Calculations on anatase-structured TiO2 ((101) film at -0.5% biaxial strain, space group C2/m, the ideal anatase cell's axes) with PBEsol on r2SCAN+rVV10 geometries (remark: this method missed its lab check) yield an optical permittivity along a of 6.82, an optical permittivity along b of 6.92 and an optical permittivity along c of 6.27.